A substitutional Ba impurity at the Hf site in ordered Hf0.5Zr0.5O2 (Cmmm) was studied in DD-RSH-CAM (remark: this charge state isn't settled), where its distance from the Ba atom to its nearest neighbour, O (charge +2) equals 2.36 Å, its displacement of the Ba atom from the lattice site (charge +2) equals 0.60 Å, its distance from the Ba atom to its nearest neighbour, O (charge +1) equals 2.38 Å, its displacement of the Ba atom from the lattice site (charge +1) equals 0.98 Å, its distance from the Ba atom to its nearest neighbour, O (charge -1) equals 2.39 Å and its displacement of the Ba atom from the lattice site (charge -1) equals 0.44 Å.